formula; space group; method; Sb2Se2Te–Sb2Se2S mixing energy (R3m endmembers as reference) [meV per atom]
Sb6Se6Te2S; Cm; HSE06+D3; 0.377